formula	symmetry	system	functional	remark	result
baddeleyite (ZrO2)	-	N–N complex (N_O–N_O), charge +1, spin 1/2, on the O site with 3 Zr at a mean 2.09 Å and the O site with 3 Zr at a mean 2.09 Å, about C1 symmetry, nucleus: Zr with 6 O at 2.09 to 2.27 Å and 1 N at 2.22 Å, 3.03 Å from the atom with the most spin	DD-PBE0 on HSE06 geometries	-	CQ(⁹¹Zr) -28.9 MHz; Voronoi atomic spin population ρ 0.038 electrons
ordered Hf0.5Zr0.5O2	Pc, #7	Al–H complex (Al_Zr–H_i), polar orthorhombic phase, Hf and Zr in alternate (001) planes, charge -1, spin 1/2, about C1 symmetry, nucleus: Zr with 7 O at 2.09 to 2.48 Å, with the most spin	r2SCAN on HSE06 geometries	not checked against measurements; this charge is never the stable one	CQ(⁹¹Zr) 20.1 MHz
AlN	-	Zr at the Al position, charge 0, spin 1/2, about Cs symmetry, nucleus: Zr with 5 N at 2.06 to 2.74 Å, part of the defect and with the most spin	HSE06	not checked against measurements	CQ(⁹¹Zr) -22.8 MHz; EFG asymmetry (Vxx − Vyy)/Vzz 0.64